Calculated properties

* monoclinic InSbSe in No. 8: HSE06 + spin-orbit coupling ratio of electrical conductivity to relaxation time along the highest-conductivity axis at 900 K without doping 0.00081 ×10¹⁸ per Ω m s, undoped electrical conductivity over relaxation time along the second principal axis at 900 K 0.00058 ×10¹⁸ per Ω m s, smallest eigenvalue of the σ/τ tensor at zero doping and 900 K 0.00055 ×10¹⁸ per Ω m s